Formula, Symmetry, Method, Result
Nb3O8V, "Cm, monoclinic", r2SCAN+U, Fermi-level DOS projected onto Nb 4d orbitals (per eV per Nb atom) 0.43; Fermi-level DOS projected onto V 3d orbitals (per eV per V atom) 0.42; Fermi-level DOS projected onto O 2p orbitals (per eV per O atom) 0.036
Al3HfPd4, "R-3m, rhombohedral", DFT-r2SCAN, Fermi-level DOS projected onto Hf 5d orbitals (per eV per Hf atom) 1.07; Fermi-level DOS projected onto Pd 4d orbitals (per eV per Pd atom) 0.23; Fermi-level DOS projected onto Al 3p orbitals (per eV per Al atom) 0.34
Cu3La3Mg, "Cmcm, orthorhombic", DFT-r2SCAN, Fermi-level DOS projected onto La 5d orbitals (per eV per La atom) 1.21; Fermi-level DOS projected onto La 4f orbitals (per eV per La atom) 0.12; Fermi-level DOS projected onto Cu 3d orbitals (per eV per Cu atom) 0.092
In5MgSe8, "F-43m, cubic", r2SCAN+rVV10, Fermi-level DOS projected onto In 5s orbitals (per eV per In atom) 0.22; Fermi-level DOS projected onto In 5p orbitals (per eV per In atom) 0.076; Fermi-level DOS projected onto Se 4p orbitals (per eV per Se atom) 0.12
Ca2P2Pd, "C2/m, monoclinic", DFT-r2SCAN, Fermi-level DOS projected onto Ca 3d orbitals (per eV per Ca atom) 0.23; Fermi-level DOS projected onto Pd 4d orbitals (per eV per Pd atom) 0.055; Fermi-level DOS projected onto P 3p orbitals (per eV per P atom) 0.13
AlAu3Mn2, "Cmmm, orthorhombic", DFT-r2SCAN, Fermi-level DOS projected onto Mn 3d orbitals (per eV per Mn atom) 0.35; Fermi-level DOS projected onto Au 5d orbitals (per eV per Au atom) 0.066; Fermi-level DOS projected onto Al 3p orbitals (per eV per Al atom) 0.27
As2Ni8Sb, "C2/m, monoclinic", DFT-r2SCAN, Fermi-level DOS projected onto Ni 3d orbitals (per eV per Ni atom) 0.47; Fermi-level DOS projected onto Sb 5s orbitals (per eV per Sb atom) 0.043; Fermi-level DOS projected onto Sb 5p orbitals (per eV per Sb atom) 0.27; Fermi-level DOS projected onto As 4s orbitals (per eV per As atom) 0.031; Fermi-level DOS projected onto As 4p orbitals (per eV per As atom) 0.20
Ga3LaPt4Sr2, "P-4m2, tetragonal", DFT-r2SCAN, Fermi-level DOS projected onto Sr 4d orbitals (per eV per Sr atom) 0.52; Fermi-level DOS projected onto La 5d orbitals (per eV per La atom) 1.05; Fermi-level DOS projected onto La 4f orbitals (per eV per La atom) 0.082; Fermi-level DOS projected onto Pt 5d orbitals (per eV per Pt atom) 0.32; Fermi-level DOS projected onto Ga 4s orbitals (per eV per Ga atom) 0.042; Fermi-level DOS projected onto Ga 4p orbitals (per eV per Ga atom) 0.65